DFT results

At the r2SCAN meta-GGA level, interstitial F at the (011) twin boundary in C54 TiSi2 (solute coverage of one atom per 1.13 nm², a < b < c setting) (remark: not checked against measurements) shows a segregation energy from an interstitial site in bulk TiSi2 (negative if bound) (most stable site) of -1.11 eV.

At the r2SCAN meta-GGA level, interstitial C at the coincidence interface of C54 TiSi2(001) with Ta-terminated WC-type TaN(0001) (most stable interstitial site, one solute atom per 1.38 nm², matched at 7:19 surface cells, rotated by 4.2°, TaN strained by -1.2% and -1.8%, with a the shortest axis and c the longest) (remark: not checked against measurements; an idealized interface, with no sites tried inside the TaN; the host has moments that may be an artifact) shows a segregation energy from an interstitial site in bulk TiSi2 (negative if bound) of -2.18 eV.